gaseous CHClBrI, name: bromochloroiodomethane
functional: ωB97X-D3(BJ)
Hirshfeld charge on the C atom: -0.06 e
Hirshfeld charge on the H atom: 0.07 e
Hirshfeld charge on the Cl atom: -0.02 e
Hirshfeld charge on the Br atom: -0.01 e
Hirshfeld charge on the I atom: 0.03 e

Mo((CH₃)₃CN)* → Mo* + (CH₃)₃CN* on the Si-terminated Mo₅Si₃(110) surface
functional: RPBE//rev-vdW-DF2
remark: the saddle has no imaginary mode on a rigid slab
activation barrier from the adsorbed reactant: 1.57 eV

low-density non-crystalline InGaZnO₄ (mass density 5.53 g/cm³), O atom (neighbours Zn at 1.92 Å (which has 5 O), In at 2.02 Å (5 O), In at 2.06 Å (4 O); 2.77 Å from the defect) at an O vacancy holding two H (charge 0; as two H on metals; the missing O was bonded to 1 In, 1 Ga and 1 Zn; nearest metals Zn at 2.6 Å, In at 2.6 Å, Ga at 2.7 Å, Zn at 2.9 Å and Zn at 3.2 Å)
functional: LAK on r²SCAN geometries
remark: such values missed their lab check; a learned potential made the glass
quadrupole coupling C_Q of ¹⁷O: 4.81 MHz
field-gradient asymmetry η: 0.13

a Si vacancy near the interface of SiO2 on Si(110), 6.7 Å into the Si from interface 1, at a site bonded to 4 Si
functional: TASK
remark: one site in one model; a nearby site is lower; a lower state of another sort isn't counted; the same calculation in HSE06 missed its lab check
transition level above valence band of Si (-1/-2): 0.64 eV

rutile TiO2, (001) film clamped to the lattice of WO2, space group I-4, the ideal rutile cell's axes a ≤ b
functional: DFT (LDA)
remark: not checked against measurements
lattice constant a: 4.860 Å
lattice constant b: 4.860 Å
lattice constant c: 2.841 Å
volume per formula unit: 33.54 Å³

ligand redistribution IrF₆(g) + Al(C₂H₅)₃(g) → Ir(C₂H₅)F₅(g) + Al(C₂H₅)₂F(g)
functional: PW6B95-D3(BJ)//ωB97X-D3(BJ)
remark: not checked against measurements; strong spin-orbit coupling is left out
transition-state enthalpy at 298 K (relative to the separated reactants, quartet path, step 1 of 2): -254.1 kJ/mol

fivefold-coordinated site on GaF₃(011̄2), reaction Ga* + F* + Si(CH3)3(OCH3)(g) → Ga(OCH3)* + SiF(CH3)3(g) at a top Ga atom (originally bonded to 5 F), 2.01 nm² supercell
functional: ωB97M-V//r²SCAN+rVV10
remark: not checked against measurements
reaction energy of the ligand's uptake: -0.80 eV

hydroxylated alpha-Al₂O₃ (0001) carrying 15.3 × 10¹⁴ bridging OH/cm², band of the bend of OH bonded to two Al (mixed with the bend of OH bonded to two Al and Mo; the 2nd highest in wavenumber of 4 such; 5 modes per cell) at the reacting site after the step O-H* + O-MoF5* → (O)2MoF4* + HF (earlier: MoF6 binds at O-H and loses F as HF), 1.4 nm² surface cell
functional: r²SCAN+rVV10
remark: such values missed their lab check in r2SCAN+rVV10; the product may have lower forms
harmonic wavenumber of the band's lowest mode: 864 cm-1
harmonic wavenumber of the band's highest mode: 962 cm-1
harmonic wavenumber (as seen by a field normal to the surface): 919 cm-1
harmonic wavenumber (as seen by a field parallel to the surface): 930 cm-1

*SiHF → *SiF + *H over Mo(321)
functional: rev-vdW-DF2
remark: this method missed its lab check
activation barrier from the adsorbed reactant: 0.03 eV

RuO(ads) on RuAl(100) with Al termination
functional: rev-vdW-DF2
net Bader charge on the adsorbate: -2.54 e
work function change on adsorption (one adsorbate per 1.07 nm²): 0.49 eV
highest harmonic wavenumber of the adsorbate: 503 cm-1

Si (silicon) (#227), ordered Zn-for-Si substitution (1 per 16 Si sites), Si₁₅Zn (F4̄3m), uncharged cell, stretched in the [111] direction with all other strains free to relax
functional: HSE06 on r²SCAN geometries
remark: on a coarse k-mesh that may miss the band edges
band gap (from the highest filled to the lowest empty level, so zero if the guest adds carriers, at r2SCAN's highest stress): 0.00 eV

gas-phase dissociative electron attachment e⁻ + ZrCpCl2 → ZrCpCl⁻ + Cl
functional: B2GP-PLYP-D3(BJ)//ωB97X-D3(BJ)
remark: not checked against measurements; a ground state's spin is unsure
thermochemical threshold energy at 0 K: 4.45 eV

pseudomorphic W on Pt(110), 2 monolayers
functional: r²SCAN+rVV10
remark: the program warned about an electronic state; the slab's magnetism may be an artefact
work function: 4.28 eV
shortest distance from the first layer to substrate Pt: 2.70 Å
Bader charge per atom of the first layer: 0.64 e
magnitude of the top layer's Hirshfeld spin moment per atom: 0.15 μB
top layer's d-band centre relative to the Fermi level: 0.20 eV

aqueous reaction HF + [Si(OH)3(OB(OH)3)]⁻ → [B(OH)4]⁻ + SiF(OH)3, in pure water, 1 M undissociated molecules, continuum solvation only
functional: ωB97M-V/C-PCM//B3LYP-D4
remark: ωB97M-V favors borates' fluorination far too much, to judge by measurements; continuum solvation is poor at so high a charge
Gibbs energy of reaction at 25 °C: -12.1 kJ/mol

gas-phase reaction TaI5 + HF → TaFI4 + HI
functional: r²SCAN-D4//PBE0-D3(BJ)
remark: not checked against measurements; the barrier from the reactants' complex may be much higher
activation enthalpy at 298 K (one step, from separated reactants): -8.8 kJ/mol

bare Cu(111), reaction Ta(NMe2)5 → C10H29N5Ta* + H* (by C-H scission; Ta(NMe2)5 = pentakis(dimethylamido)tantalum) at a full inhibitor layer of acetylacetone (enol) (bound by Hacac → C5H7O2* + ½ H2; 2.7 per nm²), less one molecule per cell,, 1.48 nm² cell, gas at 10 Pa
functional: transition-state theory on rev-vdW-DF2//r²SCAN+rVV10
remark: not checked against measurements; a product has no bond to the surface, and might desorb; an unconfirmed saddle; the inhibitors move aside, over an unknown barrier; with estimated vibrations
log10 of the reverse rate constant in s⁻¹ (250 °C): 10.8

P at the Σ3 (111)[1-10] symmetric tilt grain boundary in bcc W, most stable interstitial site, one solute atom per 0.70 nm²
functional: DFT (r2SCAN)
remark: this method missed its lab check
segregation energy from a substitutional site in bulk W (negative if bound): -2.90 eV

Zn-on-Al substitutional defect near the amorphous Al₂O₃/amorphous InGaZn₄O₇ heterointerface, a-Al₂O₃ side, 0.9 Å from interface 1, site with 4 O nearest neighbors
functional: HISS
remark: one site in one model; shallow levels aren't counted
stable charge with the Fermi level at the VBM of amorphous InGaZn4O7: 0.00 e
stable charge with the Fermi level at the CBM of amorphous InGaZn4O7: -1 e

a free-standing (001) film of 6 cation layers cut from polar orthorhombic (Pca21) HfO2, polar axis c, 1×2 cell, with 2 × (OH⁻ added on the positive face and H⁺ added on the negative face), doped with 1 La for Hf and 1 interstitial H per 52 Å² cell, dopants in the outermost cation layer at the polarization's negative face
functional: r²SCAN+rVV10
remark: not checked against measurements; sensitive to the arrangement of H
change on doping in the vacuum-level step (polarization's positive face minus polarization's negative face): 0.48 eV

antipolar orthorhombic (Pbca) ZrO₂ co-doped with 3.12 cat.% Lu and 3.12 cat.% Ta, fully relaxed Zr₃₀LuTaO₆₄ supercell, one special quasi-random structure
functional: DFT (LDA)
remark: not checked against measurements
energy relative to the polar Pca21 phase: -13.9 meV per formula unit

PCl₃ on a (2×2)-O overlayer at hcp hollows on Ru(0001), θ_O = 1/4 ML, undissociated, 0.99 molecules/nm²
functional: r²SCAN+rVV10
remark: at best metastable, as a reacted form is lower in r2SCAN+rVV10
shortest bond from adsorbate P to surface Ru: 2.22 Å
largest change in P-Cl bond length on adsorption: 0.004 Å

*Ti(NH)Cl₃ → *Ti(NH)Cl₂ + *Cl on the N/Ti-terminated TiN(100) facet
functional: harmonic transition-state theory on optB88-vdW//rev-vdW-DF2
remark: the same calculation in rev-vdW-DF2 missed its lab check on barriers
log10 of the forward rate constant in s⁻¹ (200 °C): 4.2
log10 of the forward rate constant in s⁻¹ (300 °C): 5.7
log10 of the forward rate constant in s⁻¹ (400 °C): 6.8
log10 of the backward rate constant in s⁻¹ (300 °C, per site at unit coverages): 9.6

a-In–Ga–Zn–O with cation ratio In:Ga:Zn = 1:1:4, Zn atom (bonded to 4 O at 1.87 to 2.13 Å) (the lower in coupling of 2 such), melt-quench model no. 2, without defects
functional: DFT (r2SCAN)
remark: such values missed their lab check; a learned potential made the glass
quadrupole coupling C_Q of ⁶⁷Zn: -30.7 MHz
field-gradient asymmetry η: 0.49

interstitial Cs in organosilicate glass (SiCOH) with a CH3/Si ratio of 2/3, charge +1, Fermi level at the gap centre, ⟨lowest-energy site⟩ averaged over the simulation cells
functional: DFT (r2SCAN)
remark: not checked against measurements; the glass is a bond-switching model
solution energy (against bulk Cs): -2.17 eV
solution energy (against a free Cs atom): -2.84 eV

gaseous MoO(NMe2)2, name: bis(dimethylamido)oxomolybdenum
functional: binary-encounter-Bethe (BEB) theory on Hartree-Fock orbitals with an ωB97M-V threshold
remark: not checked against measurements; Hartree-Fock's electronic state may differ from DFT's
electron-impact ionization rate coefficient (Maxwellian electrons, kT = 2 eV): 1.4e-15 m³/s
electron-impact ionization rate coefficient (Maxwellian electrons, kT = 3 eV): 6.9e-15 m³/s
electron-impact ionization rate coefficient (Maxwellian electrons, kT = 5 eV): 3.3e-14 m³/s
electron-impact ionization rate coefficient (Maxwellian electrons, kT = 10 eV): 1.5e-13 m³/s

gaseous ZrCl3(NHtBu), name: (tert-butylamido)trichlorozirconium
functional: ωB97M-V without VV10//ωB97X-D3(BJ)
remark: not checked against measurements
mean static electronic polarizability: 21.0 Å³

tetragonal (P42/nmc) HfO2 with Er on 12.5% of the cation sites and compensating vacancies on 3.12% of the O sites, stress-free, one quasi-random Hf28Er4O62 cell
functional: r²SCAN+rVV10
remark: this method missed its lab check; the tetragonal cell is distorted, and is tetragonal only on average
energy relative to the polar Pca21 phase: -6.8 meV per formula unit

Mn at the Σ5 (001) twist GB in fcc Ir, 0.74 nm² per solute atom
functional: DFT (r2SCAN)
remark: not checked against measurements
free-surface segregation energy from a substitutional site in bulk Ir (negative if bound) (solute at its most stable site on either fracture surface): -0.39 eV

clean Ge(001)-(2×1) apart from the reaction site, reaction Cl* + H* → HCl(g) (recombinative desorption) at neighbouring atoms of two dimers in one row (Ge-Cl and Si-H), 2.56 nm² supercell
functional: rev-vdW-DF2//r²SCAN+rVV10
remark: r2SCAN+rVV10 missed its lab check on barriers; no saddle was found
activation barrier: 1.83 eV

4H-SiC(0001) slab with one OH adsorbed on each top-layer Si atom, etch step (*C)3Si(OH) + HF(g) + HF(g) → (*C)2SiF(OH) + *CH + HF(g) (HF breaking the Si-C back bond, with a second HF as the proton's relay), cell area 0.98 nm²
functional: r²SCAN+rVV10
remark: on the hexagonally stacked one of this polytype's two terraces
change in the cell's outward dipole (after the step, with any gaseous product gone, from the surface before the step): -0.07 e Å

amorphous In-Zn mixed oxide with a molar In-to-Zn ratio of 1:1, O atom (bonded to 2 In and 2 Zn at 1.95 to 2.22 Å), melt-quench model no. 1, without defects
functional: LAK on r²SCAN geometries
remark: such values missed their lab check; a learned potential made the glass
quadrupole coupling C_Q of ¹⁷O: 2.67 MHz

CH₂N_ads → HCN_ads + H_ads on silicon-terminated TaSi₂(101̄2)
functional: RPBE//rev-vdW-DF2
remark: the surface itself rearranges
activation barrier from the adsorbed reactant: 1.52 eV